First-principles data

We ran r2SCAN+rVV10 on Sr2CaAu in P4mm and found that its formation energy from the elements is -0.38 eV atom⁻¹.
When trigonal Al₉PtMoW in P312 is calculated with DFT-r2SCAN, the electronic density of states near the Fermi level (within about 0.4 eV) is 0.353 states/eV per atom.
We ran PET-OMat-S (machine-learned potential) on tetragonal GaAl₃Mn₄Ge₄ in I4mm (remark: without LO-TO splitting) and found that its highest Γ-point phonon frequency is 329 1/cm.
We ran HISS+SOC on tetragonal Bi₂PtNiLa₂ in P4̄m2 (remark: doubtful: the gap is so narrow that the bands may be crossed or inverted) and found that its computed band gap is 0.12 eV.
When tetragonal Tl₂ZnSe₄ in I4̄ (in the ZnIn₂Se₄ lattice) is calculated with DFT-r2SCAN, the nearest-neighbor distance averaged over all atoms is 2.517 Å and the mean distance between the thallium site and the 4 closest atoms is 2.671 Å.
We ran PET-OMAD-S (machine-learned potential) on rhombohedral CuSr₂O₂Br in R3̄m and found that its GH is 19.81 GPa, its Young's modulus E in the Hill approximation is 52.81 GPa, its elastic stiffness coefficient c11 is 84.64 GPa, its elastic stiffness coefficient c12 is 40.95 GPa, its elastic stiffness coefficient c13 is 34.60 GPa and its elastic stiffness coefficient c33 is 83.75 GPa.
When monoclinic AgRbSb₂S₄ in C2 is calculated with DFT-PBEsol, the formation energy from the elements is -0.41 eV atom⁻¹.
When tetragonal PbSr₄TeSe₄ in I4/m is calculated with DFT-r2SCAN, the volume per atom is 31.9 Å^3/atom.
We ran DFT-PBEsol on rhombohedral In₅NP₂As₂ in R3m (-0.8% biaxial strain parallel to (0001)) and found that its lowest q = 0 optical phonon frequency ν_opt (minus sign if imaginary) is 30.60 1/cm.
When orthorhombic Pb₂SiGe₃ in Imm2 is calculated with DFT-PBEsol, the volume per atom is 27.8 Å^3/atom.
When trigonal SnHfS₄ in P3m1 (+1.5% axial strain in the [11̄00] direction) is calculated with r2SCAN+D3(BJ) (remark: without LO-TO splitting), the highest Γ-point phonon frequency is 356 1/cm.
We ran r2SCAN+SOC on trigonal Zn₅MgTe₆ in P3̄1m and found that its formation energy from the elements is -0.32 eV atom⁻¹.